Computed values

Compound, Symmetry, Case, Theory, Result
Ta2Cr3Fe, R-3m, -, MACE-MPA-0 (machine-learned potential), G_H 76.46 GPa; E_Hill 204.9 GPa; second-order elastic constant C11 306.5 GPa; second-order elastic constant C12 161.0 GPa; second-order elastic constant C13 159.6 GPa; second-order elastic constant C33 345.7 GPa
In4SiC4, No. 186, -, DFT-r2SCAN, G_H 62.17 GPa; E_Hill 157.6 GPa; second-order elastic constant C11 219.0 GPa; second-order elastic constant C12 101.1 GPa; second-order elastic constant C13 54.19 GPa; second-order elastic constant C33 177.9 GPa
CaAu4Ag2, I4/mmm, -, PET-OMAD-S (machine-learned potential), G_H 28.70 GPa; E_Hill 79.00 GPa; second-order elastic constant C11 147.3 GPa; second-order elastic constant C12 91.76 GPa; second-order elastic constant C13 73.84 GPa; second-order elastic constant C33 187.4 GPa
C4H20B4Br2N2O6, No. 2, at 3 GPa, rVV10, G_H 10.48 GPa; E_Hill 28.43 GPa; ν_H 0.356
Nb8Ag, I4/mmm, -, GFN1-xTB (tight binding), G_H 33.19 GPa; E_Hill 90.57 GPa; second-order elastic constant C11 132.7 GPa; second-order elastic constant C12 96.59 GPa; second-order elastic constant C13 100.5 GPa; second-order elastic constant C33 141.8 GPa
Cd4HgZnS6, No. 156, -, Stillinger-Weber (force field), G_H 37.61 GPa; E_Hill 95.40 GPa; second-order elastic constant C11 122.5 GPa; second-order elastic constant C12 43.29 GPa; second-order elastic constant C13 39.93 GPa; second-order elastic constant C33 126.4 GPa
Ca2Cu2ZnO2S2, No. 139, -, MACE-MPA-0 (machine-learned potential), G_H 42.46 GPa; E_Hill 108.7 GPa; second-order elastic constant C11 172.4 GPa; second-order elastic constant C12 79.03 GPa; second-order elastic constant C13 40.60 GPa; second-order elastic constant C33 107.9 GPa
Li2ZnSi, No. 216, -, PET-OMAD-S (machine-learned potential), G_H 40.05 GPa; E_Hill 97.93 GPa; second-order elastic constant C11 86.70 GPa; second-order elastic constant C12 44.87 GPa; second-order elastic constant C44 61.78 GPa; ν_H 0.223